{"formula": "Ti2NAs", "sg": "P63/mmc", "xc": "OFR2", "density of states N(E) averaged over approximately EF ± 0.2 eV [states/eV per atom]": 0.347}
{"formula": "hexagonal W3TiC4", "sg": "P-6m2", "xc": "r²SCAN", "remark": "doubtful: two programs disagree under PBEsol", "density of states N(E) averaged over approximately EF ± 0.2 eV [states/eV per atom]": 0.310, "maximum atom-resolved spin moment [Bohr magnetons]": 0.378}